Formula  System  Functional  Remark  Result
gas-phase dissociative ionization e⁻ + InMe2(GeH3) → InMe(GeH3)⁺ + CH3 + 2 e⁻  -  r²SCAN-D4//ωB97X-D3(BJ)  not checked against measurements  thermochemical threshold energy at 0 K 8.41 eV
gas-phase reaction Al(CH3CH(CH3)O)(CH3)2 + cyclo[NHSiH2NHSiH2] → Al(cyclo[NSiH2NHSiH2])(CH3)2 + CH3CH(CH3)OH  second reactant: a molecular model of a silazane ring of two Si; surface modeled: silicon nitride  PW6B95-D3(BJ)//ωB97X-D3(BJ)  not checked against measurements; a structure keeps a stray imaginary mode  reaction enthalpy at 298 K 23.3 kJ/mol
the aqueous conversion of [Sr(H2PO4)(H2O)7]⁺ (square antiprismatic, singlet, ligand bound by 1 phosphoryl O, protonated at phosphoryl O ×2) to [Sr(H2PO4)(H2O)8]⁺ (tricapped trigonal prismatic, singlet, ligand bound by 1 phosphoryl OH, protonated at coordinated phosphoryl O and phosphoryl O)  balanced by liquid water; ligand, in any protonation state: phosphate  r²SCAN-D4/SMD//B3LYP-D4 with no outer waters  not checked against measurements  standard Gibbs energy change at 25 °C 20.6 kJ/mol
interstitial H in amorphous In-Ga-Zn oxide (In:Ga:Zn = 1:2:1)  -  HSE06 (relaxed in HSE06)  a learned potential made the glass; not checked against measurements; in r2SCAN it would probably ionise first at some sites  standard deviation over sites of the lowest single-hop barrier (charge -1, H moves among the metals) 0.44 eV
dimer-reconstructed Ge(100)-(2×1) surface with each dimer atom capped by one Cl  etch step (*Ge)2(*GeCl)GeCl + HCl(g) → (*Ge)(*GeCl)GeCl2 + *GeH (HCl breaking the Ge-Ge back bond), in-plane supercell area: 1.28 nm2  ωB97M-V//r²SCAN+rVV10  r2SCAN+rVV10 missed its lab check on barriers  activation barrier (from the adsorbed state) 1.79 eV; transition-state energy (relative to the separated reactants) 1.64 eV; reverse barrier 1.32 eV; overall barrier (largest rise from any state to a later one) 1.79 eV
Al₂O₃/Ge(001) interface with a nearby oxygen vacancy  Al₂O₃/Ge(001) interface 1 (upper Ge face), 3.5 Å into the a-Al₂O₃, site coordinated by 3 Al  HSE06  one site in one model; a metastable level; this method missed its lab check; includes rebonding  mass-weighted displacement ΔQ between the charge states (+1/0) 6.2 amu^½ Å
hexagonal GaN  vacant Ga site adjacent to a H interstitial defect, charge 0, spin 1, about Cs symmetry, nucleus: Ga with 4 N at 1.93 to 1.95 Å, 1.93 Å from the atom with the most spin, mean of 2 alike, the lower in isotropic coupling's size of 2 such  DD-PBE0 on HSE06 geometries  -  quadrupole coupling eQVzz/h of ⁶⁹Ga 10.9 MHz; net spin on the atom (in its Voronoi cell) -0.005 electrons
non-crystalline InGaZnO₄  Ga atom (with a share of the trapped electrons; neighbours O at 1.86, 1.90 and 1.94 Å; nearest metal Ga at 2.46 Å; 5.19 Å from the defect) at an O vacancy holding one H (charge -1; as H on metal; the missing O was bonded to 2 In and 2 Zn; nearest metals In at 2.0 Å, Zn at 2.0 Å, In at 2.5 Å, Zn at 2.8 Å and Ga at 3.6 Å)  LAK ΔSCF on r²SCAN geometries  not checked against measurements; a learned potential made the glass; it may ionize in a larger cell; metals trap two of the electrons, and in HSE06 such forms are almost never as stable as charge +1; without the cell's charged background, about 0.2 eV higher per unit of positive charge  core-level Ga 2p binding-energy shift (relative to its element's mean in the defect-free film) -0.85 eV